Simulation summary

| crystal | symmetry | case | theory | remark | isotropic ²⁷Al HFCC [MHz] | ²⁷Al dipolar hyperfine coupling b (A∥ = a_iso + 2b) [MHz] |
|---|---|---|---|---|---|---|
| 2H-aluminum nitride | - | Al vacancy, charge 0, spin 3/2, about C3v symmetry, nucleus: Al with 4 N at 1.86 to 1.89 Å, 1.86 Å from the atom with the most spin, mean of 6 alike | HSE06 | the isotropic part lacks core polarization | -8.39 | 0.39 |
| α-Al2O3 | R-3c | C on Al's site next to a vacancy of Al, charge -1, spin 1/2, about C1 symmetry, nucleus: Al with 6 O at 1.84 to 1.98 Å, 1.87 Å from the atom with the most spin | PBEsol on HSE06 geometries | the isotropic part lacks core polarization | -14.6 | 0.84 |